Computed values

1. the reaction HCOOH* → HCO* + OH* on Mo(110) precovered with 7.1 CO per nm², 1.12 nm² cell: harmonic transition-state theory on RPBE//rev-vdW-DF2 (remark: any barrier to entering the layer is left out) log10(reaction probability per collision from the gas) at 300 °C, site blocking by the layer ignored -4.7
2. bare monoclinic ZrO2(-111), C atom (bonded to 3 H and C) of intact adsorbed EtCOOH, coverage 0.75 per nm²: PBEsol ΔSCF on r²SCAN+rVV10 geometries (remark: not checked against measurements; at best metastable, as a reacted form is lower; a bond of the surface opens) carbon 1s core-level binding-energy shift relative to C bonded to 3 H and C in propanoic acid vapour -1.19 eV
3. gaseous FeC4H9N2O2S, the monomer of Fe2(StBu)2(NO)4, from the crystal structure (C2/m, Z = 1, primitive cell): rev-vdW-DF2 molecular dipole moment 2.28 D, lowest normal-mode frequency (harmonic) 42 cm⁻¹
4. hydroxylated hexagonal La2O3(0001) at a coverage of 10.0 OH per nm², band of the bend of OH bonded to Hf and two La (the highest in wavenumber of 3 such; one mode per cell) at the reacting site before the step O-H* + O-HfCl3* → (O)2HfCl2* + HCl (earlier: HfCl4 binds at O-H and loses Cl as HCl), in-plane cell area of 1.2 nm²: DFT (PBEsol) (remark: such values missed their lab check in r2SCAN+rVV10; one of several forms of this termination) harmonic frequency 820 cm⁻¹
5. β-Si3N4(0001) with surface densities of 6.0 nm⁻² for NH2 and 6.0 nm⁻² for NH, band of the antisymmetric N-H stretch of weakly hydrogen-bonded NH2 bonded to Hf and Si (one mode per cell) at the reacting site after the step N-H* + HfBr4 → N-HfBr3* + HBr, in-plane cell area of 1.5 nm²: r²SCAN+rVV10 (remark: such values missed their lab check in r2SCAN+rVV10; the product may have lower forms) harmonic frequency 3528 cm⁻¹, harmonic wavenumber ν̃ of the deuterated analogue (D instead of H) 2601 cm⁻¹
6. BP (F-43m) at 3.12% O occupancy of the P site (1.3×10²¹ O atoms per cm³), ordered neutral dopants, r2SCAN lattice parameters of the pristine host, site symmetry 3m, spin-orbit coupling neglected: TASK on r²SCAN geometries (remark: not checked against measurements) total magnetic moment per dopant 1 μ_B, atom-resolved magnetic moment M(O) 0.03 μ_B, local magnetic moment on the neighbors of O 0.35 μ_B
7. quartz (SiO2) (P3221), Cu–Ge complex (Cu_{i}–Ge_{Si}), charge +2, spin 1/2, about C1 symmetry, nucleus: Ge with 4 O at 1.68 to 1.81 Å, part of the defect, 2.84 Å from the atom with the most spin: r²SCAN on HSE06 geometries e²qQ/h of ⁷³Ge -49.1 MHz, atomic spin population (Voronoi partitioning) 0.000 electrons
8. elementary reaction MoF6(ads) + SiCl3(ads) → MoF5(ads) + SiCl3F(ads) on Mo/Si-terminated tetr-MoSi2(110): harmonic transition-state theory on optB88-vdW//rev-vdW-DF2 (remark: the same calculation in rev-vdW-DF2 missed its lab check on barriers; DFT didn't follow the whole path) log10(kf/s⁻¹) at 200 °C, per site at unit coverages 7.1, log10(kf/s⁻¹) at 300 °C, per site at unit coverages 8.1, log10(kf/s⁻¹) at 400 °C, per site at unit coverages 8.7, log10 kb (s⁻¹ per site, unit coverages) at 300 °C -8.8
9. amorphous In-Zn mixed oxide with a molar In-to-Zn ratio of 1:1, Zn atom (bonded to 4 O; 3.85 Å from the defect) at an O vacancy (charge +2; the missing O was bonded to 4 In; nearest metals In at 2.6 Å, In at 2.7 Å, In at 2.7 Å, In at 2.8 Å and Zn at 3.4 Å): DFT (r2SCAN) (remark: such values missed their lab check; a learned potential made the glass; includes a lasting rearrangement of the glass) ⁶⁷Zn quadrupole coupling constant (C_Q) 23.8 MHz, electric field gradient asymmetry parameter 0.79
10. (111) face of bare palladium, ordered monolayer of the phosphonic acid C10H6F17O3P (R-PO(OH)2 → RPO3H* + ½ H2, R = 1H,1H,2H,2H-perfluorodecyl), 3.81 × 10¹⁴ molecules/cm², 1 per cell: rev-vdW-DF2 (remark: not checked against measurements; r2SCAN+rVV10's magnetism here may be an artefact) reaction energy per molecule relative to the uncoated surface and gas-phase molecules (negative = favorable) -1.54 eV, reaction energy per unit area relative to the uncoated surface and gas-phase molecules (negative = favorable) -5.9 eV/nm², work function Φ of the uncoated substrate 5.60 eV
11. Ti (P63/mmc), Ir in an interstitial position: optB86b-vdW on r²SCAN geometries (remark: not checked against measurements) E_sol(Ir) vs. bulk Ir 0.30 eV
12. ZrSiO4 (I41/amd), N–N complex (N_{O}–N_{O}), charge -1, spin 1/2, about C1 symmetry, nucleus: Zr with 2 N at 2.04 to 2.26 Å and 6 O at 2.17 to 2.38 Å, 2.26 Å from the atom with the most spin: r²SCAN on HSE06 geometries (remark: this charge is never the stable one; the isotropic part lacks core polarization; in a test radical the isotropic part was over 25% off the all-electron value) ⁹¹Zr anisotropic hyperfine coupling constant b (A∥ = a + 2b) 0.53 MHz
13. regular C-C bond with an added N atom near the SiO2/polar-face 4H-SiC interface (model 4), interface 1 (SiO2 on the silicon face, (0001), of 4H-SiC), 1.1 Å into the 4H-SiC: HISS (remark: one site in one model; the passivant doesn't stay bonded at the defect; the defect moves or rebonds away from this site; includes a wider rearrangement of the stack; not checked against measurements) detachment energy of nitrogen as a free atom, with the charge state staying at 0 3.73 eV, nitrogen binding energy referenced to the isolated atom (Fermi energy at the center of the 4H-SiC bandgap, positive if favorable) 3.73 eV
14. AlN, Y–B complex (Y_{Al}–B_{Al}), charge -1, Cs symmetry, local vibrational mode: the 2nd highest of 3, mostly of atoms other than the defect's B, in a phonon gap: PBEsol at r²SCAN's lattice (remark: its lab check passed, but had no case like this) harmonic vibrational frequency 602 cm⁻¹
15. the aqueous reaction HCl + Ge(OH)2(GeH3)(OGeH3) → GeH3(OH) + GeCl(OH)2(GeH3), undissociated molecules at 1 mol/L in pure water, no explicit solvent: LC-ωPBE-D3(BJ)/SMD//B3LYP-D4 (remark: checked against only a few measurements) Gibbs free energy of reaction at 25 °C -35.7 kJ mol⁻¹
16. an extra Nb atom in amorphous Ru50Zr50, relaxed from the largest voids, mean over sites: RPBE on r²SCAN geometries (remark: the same calculation in r2SCAN missed its lab check; a learned potential made the glass; some hops end in hardly any well; single hops understate the barrier to diffusion) minimum single-hop barrier 1.18 eV